Calculated properties

r²SCAN+rVV10 predicts that CdIn4Sb4S (R3m) has a quasi-static Q_LSPR (−ε1/ε2) at 1064 nm of 0.00, an optical reflectivity at a wavelength of 1064 nm of 34 %, a light transmittance τv of a layer of thickness 10 nm under daylight illumination of 33 % and a reflectance contrast between polarisations at 1064 nm of 0 points.